DFT results

Task: estimate the r²SCAN+rVV10 result for a (103)-oriented surface of orthorhombic La3SiTe2 (space group Fddd, No. 70).
Answer: WF 3.1 eV

Task: estimate the r²SCAN+rVV10 result for cubic bismuth orthosilicate (Bi4Si3O12) (space group I-43d, No. 220).
Answer: modulus of rigidity (G) 58 GPa and Young's modulus E 137 GPa

Q: What does r2SCAN meta-GGA give for the (0001) surface of SbSiTe3 (space group R-3)?
A: The surface formation energy is 0.0 J m⁻².

Task: estimate the r2SCAN meta-GGA result for a (102)-oriented surface of tetragonal Al2Pd2La (space group P4/nmm, No. 129).
Answer: surface formation energy 1.3 J m⁻²

Task: estimate the r²SCAN+DMFT at 600 K with U = 4.9 eV and a fixed double counting result for orthorhombic VSmSb3 (space group Pbcm, No. 57) (u: 4.9, double counting: fixed, bands: r2scan, kelvin: 600) (remark: 4f levels left out).
Answer: relative DMFT spectral weight of the magnetic ions at the poorer gap edge (taken as 0 for no gap or a gap set by a wide band) 0.00 %

Q: What does r2SCAN meta-GGA give for triclinic NbCuO3F (space group P-1, No. 2)?
A: The maximum on-site magnetic moment is 0.69 μB, the magnetization is 0.00 T and the energy change from FM to the most stable non-FM ordering is -3 meV per magnetic atom.

Q: What does r2SCAN meta-GGA give for trigonal NiLaIO6 (space group P312, No. 149)?
A: The volume per atom is 13 Å^3/atom.

Q: What does HSE06 hybrid DFT give for Mg3N2 (space group P-3m1)?
A: The computed direct band gap is 2.81 eV.
Experiment gives Mg3N2 (anti-bixbyite, Ia-3) a band gap of 2.8 eV.

Task: estimate the G0W0@HSE06 with spin-orbit coupling result for orthorhombic Pt2MgGe (space group Cmcm, No. 63).
Answer: class margin from G₀W₀ quasiparticle energies 0.62 eV

Q: What does HSE06 hybrid DFT give for tetragonal SnMgCu2Te4 (space group I-4, No. 82)?
A: The computed direct band gap is 0.80 eV.

Q: What does r²SCAN+rVV10 give for KI (space group Fm-3m)?
A: The net spin moment is 0.0 μ_B/atom.

Q: What does HSE06 hybrid DFT give for rhombohedral ordered Sr0.25Ca0.75O (space group R-3m, No. 166)?
A: The computed direct band gap is 5.37 eV and the computed E_g (with SOC) is 5.02 eV.

Q: What does r²SCAN+rVV10 give for tetragonal MgLiAs (space group P4/nmm, No. 129)?
A: The volume per atom is 20 Å^3/atom.

Task: estimate the derived from the RPA on the volume (on r²SCAN's orbitals) result for Tl2BaTe2 (space group P-3m1).
Answer: density (RPA) 6.596 g/cm³

Task: estimate the r²SCAN+U result for popovite (Cu5O10As2).
Answer: modulus of rigidity (G) 40 GPa and Young's modulus E 101 GPa

Task: estimate the r²SCAN+D4 result for the (11-2) surface of C4S2F12 (space group P21/c).
Answer: surface formation energy 0.1 J m⁻²

Q: What does r2SCAN meta-GGA give for monoclinic titanyl sulfate (TiO(SO4)) (space group C2/c, No. 15)?
A: The net spin moment is 0.0 μ_B/atom.

Q: What does r2SCAN meta-GGA give for triclinic InZn3CuS5 (space group P1, No. 1)?
A: The incompressibility is 76 GPa.

Q: What does r2SCAN meta-GGA give for a (33-1)-oriented surface of monoclinic CdMg2Te3 (space group Cc, No. 9)?
A: The surface formation energy is 0.3 J m⁻².

Q: What does r²SCAN+rVV10 give for the (210) surface of orthorhombic MgSiN2 (space group Pna21) (remark: may be polar)?
A: The surface formation energy is 2.5 J m⁻².

Task: estimate the r²SCAN+rVV10, quasi-harmonic to first order result for tetragonal magnesium thioaluminate (MgAl2S4) (space group I-4, No. 82).
Answer: mode-averaged Grüneisen parameter at room temperature calculated with the r²SCAN functional 0.55 and (∂P/∂T)_V at room temperature (r2SCAN) 0.87 MPa/K

Task: estimate the diffusion Monte Carlo on cohesion (with LDA's fixed nodes, against r²SCAN) result for orthorhombic Cs2SiP2 (space group Ibam, No. 72).
Answer: DMC correction to the cohesive energy 0.05 eV atom⁻¹

Q: What does r2SCAN meta-GGA give for alpha-beryllium hydride?
A: The ρ_calc is 0.78 g/cm³ and the E_coh per atom is 2.91 eV atom⁻¹.
Experimentally, BeH2 (amorphous) has a density of 0.65 g/cm³ (298 K).

Q: What does r2SCAN meta-GGA give for tetragonal Bi2La2Ca (space group P4/mbm, No. 127)?
A: The volume per atom is 34 Å^3/atom.

Q: What does r2SCAN meta-GGA give for monoclinic NiSc3Si3 (space group C2/m, No. 12)?
A: The modulus of rigidity (G) is 77 GPa and the Young's modulus E is 191 GPa.

Q: What does r2SCAN meta-GGA give for rhombohedral ordered YSe0.5S0.5 (space group R3m, No. 160)?
A: The modulus of rigidity (G) is 54 GPa and the Young's modulus E is 135 GPa.

Task: estimate the r²SCAN+rVV10 result for rhombohedral Te4O9 (space group R-3, No. 148).
Answer: computed bandgap 2.8 eV

Q: What does r2SCAN meta-GGA give for monoclinic HfGe2O6 (space group C2/c, No. 15)?
A: The ρ_calc is 5.52 g/cm³, the decomposition energy (negative if stable) is 72 meV/atom and the E_coh per atom is 5.87 eV atom⁻¹.

Q: What does r²SCAN+U give for monoclinic V3MgO8 (space group C2/m, No. 12)?
A: The computed bandgap is 1.0 eV.

Task: estimate the r²SCAN+DMFT at 600 K with a fixed double counting, paramagnetic result for monoclinic Ti2ZrN (space group C2/m, No. 12) (double counting: fixed, bands: r2scan, kelvin: 600).
Answer: band gap of the paramagnetic state from DMFT 0.0 eV, ratio of the DMFT effective mass to the band mass 1.12, γ per formula unit (DMFT) 8.9 mJ/(mol K²), long-time local moment from DMFT 0.13 μB and DMFT local moment μ_loc (instantaneous) 1.548 μB

Q: What does r²SCAN, harmonic give for monoclinic ordered Sr0.5Ca0.5O2 (space group C2, No. 5)?
A: The lowest Γ-point optical phonon frequency (r2SCAN, negative if imaginary) is 132 cm^-1, the max. phonon frequency at q = 0 (r2SCAN, without NAC) is 885 cm^-1, the DFT (r2SCAN) frequency of the lowest-lying period-doubling lattice mode (imaginary taken as negative) is 71 cm^-1, the largest-magnitude imaginary frequency in the r2SCAN phonon spectrum (shown as negative, 0 if none) is 0 cm^-1, the ω_max (r2SCAN) is 886 cm^-1 and the first moment of the normalized r2SCAN phonon density of states is 310 cm^-1.

Q: What does r²SCAN+rVV10 give for a (110)-oriented surface of cubic La4As3 (space group I-43d, No. 220)?
A: The surface formation energy is 1.1 J m⁻².